First-principles data

YScO2(O2) (Imma) | r2SCAN | E_form -3.09 eV atom⁻¹
Cu2MnHfS4 (Cc) | r2SCAN+rVV10 | crystallographic density Dx 5.70 g cm⁻³ | ΔE vs. competing phases 8 meV atom⁻¹ | E_coh per atom 4.87 eV atom⁻¹
LiPtSb (P63/mmc) | r2SCAN | crystallographic density Dx 10.13 g cm⁻³ | E_coh per atom 3.89 eV atom⁻¹ | density of states at the Fermi energy 0.31 per eV per atom
LaNi3Sb2O12 (P-3) | r2SCAN | shear modulus G 66 GPa | Young's modulus of elasticity 175 GPa
CeMnCl6 (P42nm) | r2SCAN+U | volume 27.8 Å^3/atom
sodium metaantimonate (Pm-3m) | DD-RSH-CAM with spin-orbit coupling | calculated E_gap 2.94 eV; vs experimental value: NaSbO3 (ilmenite, R-3): band gap 3.6 eV
Zr2Te3F2 (P-1), no spin | r2SCAN+rVV10 | crystallographic density Dx 5.45 g cm⁻³ | E_coh per atom 5.11 eV atom⁻¹ | density of states at the Fermi energy 0.109 per eV per atom
Mo2SiO7 (P2) | r2SCAN+rVV10 (remark: the magnetic order is undecided) | largest site-resolved magnetic moment 0.46 μ_B | saturation magnetic polarisation Js 0.04 T | absolute spin polarisation at the Fermi level 20 % | lowest energy among non-FM spin configurations, referenced to FM 0.0 meV per magnetic atom
TlOsO3 (P1) | r2SCAN | magnetization M 0.00 μB/atom
Zn2BeO3 (P21) | r2SCAN | crystallographic density Dx 5.26 g cm⁻³ | ΔE vs. competing phases 38 meV atom⁻¹ | E_coh per atom 4.59 eV atom⁻¹
MnBe2Sb (P21) | r2SCAN+rVV10 | magnetization M 0.00 μB/atom
Cd4Zn7CoMo12O48 (C2) | r2SCAN+U | crystallographic density Dx 1.80 g cm⁻³ | ΔE vs. competing phases 86 meV atom⁻¹
W5Si3-type Cr5Si3, nonmagnetic calculation | r2SCAN | crystallographic density Dx 6.21 g cm⁻³ | E_coh per atom 4.06 eV atom⁻¹ | density of states at the Fermi energy 0.825 per eV per atom; vs experimental value: Cr5Si3 (tetragonal, I4/mcm): density 5.84 g/cm³
CeVO4 (C2/m) | r2SCAN | crystallographic density Dx 4.64 g cm⁻³ | ΔE vs. competing phases 160 meV atom⁻¹ | E_coh per atom 6.43 eV atom⁻¹; vs experimental value: CeVO4 (kusuite, tetragonal, I41/amd): density 4.76 g/cm³
Ca9Nb7O24 (R-3) | PBEsol | volume 12.4 Å^3/atom
CaMg15Si8 (F-43m), temperature: 300, doping: 20 | r2SCAN's bands with HSE06's correction to the gap (without spin-orbit coupling) | calculated E_CBM − E_VBM of the bands used (negative for an overlap) 0.69 eV
VRu3Si2(132) surface (Cmcm) | r2SCAN | surface energy γ 1.98 J m⁻²
Sr5P2O2 (Pbam) | r2SCAN | crystallographic density Dx 3.99 g cm⁻³ | ΔE vs. competing phases 32 meV atom⁻¹ | E_coh per atom 4.39 eV atom⁻¹
Mn2IrGe (P4/mmm) | r2SCAN | crystallographic density Dx 11.06 g cm⁻³ | ΔE vs. competing phases 17 meV atom⁻¹ | E_coh per atom 4.71 eV atom⁻¹ | density of states at the Fermi energy 0.36 per eV per atom
Ag2MgO2 (P21/c) | r2SCAN | E_form -1.24 eV atom⁻¹
HgGaAsPo (P3m1), (11-20) surface | r2SCAN | valence band maximum below the vacuum level 4.53 eV
TaSi (C2/m) | r2SCAN | E_form -0.45 eV atom⁻¹
Zn3Fe2GeS8 (P-421c) | r2SCAN | shear modulus G 26 GPa | Young's modulus of elasticity 66 GPa
BiOsWO7 (P21) | HSE06 | calculated smallest valence-to-conduction band separation at the same k-point 1.79 eV | crystallographic density Dx 8.21 g cm⁻³ | ΔE vs. competing phases 172 meV atom⁻¹